Compound, Space group, Case, Functional, Remark, Result
WSe2, P63/mmc, "2H, uniaxial tensile stress along [0001]", r2SCAN+rVV10, -, "lowest vibrational frequency of a small supercell strained 8.8% in tension (rigid translations removed, imaginary shown as negative) 0.26 THz"
gas-phase reaction B(OtBu)3 + HF → BF(OtBu)2 + tBuOH, -, -, ωB97M-V//PBE0-D3(BJ), not checked against measurements; the barrier from the reactants' complex may be much higher, "one-step enthalpic barrier at 298 K, measured from the isolated reactants 62.7 kJ/mol; Gibbs free energy of activation at 298 K and 1 bar (one step, relative to separated reactants) 104 kJ/mol; Gibbs free energy of activation at 500 K and 1 bar (one step, relative to separated reactants) 133 kJ/mol; Gibbs free energy of activation at 700 K and 1 bar (one step, relative to separated reactants) 162 kJ/mol"
reaction HI* + O* → OH* + I* on Si-terminated Mo3Si(110), -, -, harmonic transition-state theory on optB88-vdW//rev-vdW-DF2, the same calculation in rev-vdW-DF2 missed its lab check on barriers, base-10 logarithm of the per-site forward rate constant in s⁻¹ at 200 °C and unit coverages 12.8; base-10 logarithm of the per-site forward rate constant in s⁻¹ at 300 °C and unit coverages 12.7; base-10 logarithm of the per-site forward rate constant in s⁻¹ at 400 °C and unit coverages 12.7; base-10 logarithm of the per-site reverse rate constant in s⁻¹ at 300 °C and unit coverages 4.2
Al(C2H5)F adsorbed on the Al/Co-terminated CoAl(110) surface, -, -, rev-vdW-DF2, -, nearest surface Co distance from adsorbate Al 2.47 Å; shortest Al-Al bond length at the adsorbate/surface interface 2.69 Å; nearest surface Al distance from adsorbate F 1.96 Å; Al–C bond length in the adsorbate 1.97 Å; C–H bond length in the adsorbate 1.10 Å; r(C–C) within the adsorbate 1.53 Å
"antipolar orthorhombic (Pbca) ZrO2 doped with 6.25 cat.% Sc, charge-compensated by oxygen vacancies on 1.56% of the O sites", -, "in-plane lattice fixed to the polar phase's (001) plane at +3% biaxial strain, most stable orientation of this phase, one Zr30Sc2O63 special quasirandom structure", GGA-PBEsol, not checked against measurements, relative energy (polar Pca2_1 film = 0) -21.8 meV per formula unit
the gas-phase dissociation ZrF4 → ZrF3 + F, -, -, PBE0-D3(BJ)//ωB97X-D3(BJ), not checked against measurements, bond dissociation energy (BDE) at 0 K 6.57 eV
CH2OH* → CHOH* + H* on Ru(0001) precovered with 3.9 O/nm², -, slab area 1.02 × 10⁻¹⁴ cm² per cell, rev-vdW-DF2, not checked against measurements, "reaction energy E_rxn, non-interacting separate adsorbates -0.19 eV"
"aqueous conversion of [Ti(C7H4O3)(OH)2(H2O)2] (distorted octahedral, singlet, ligand bound by 1 carboxyl O and 1 phenolic O) to [Ti(C7H4O3)(OH)2(H2O)] (trigonal bipyramidal, singlet, ligand bound by 1 carboxyl O and 1 phenolic O)", -, "balanced by liquid water; ligand, in any protonation state: salicylate", LC-ωPBE-D3(BJ)/SMD//B3LYP-D4 with no outer waters, not checked against measurements, standard Gibbs energy change at 25 °C -3.2 kJ/mol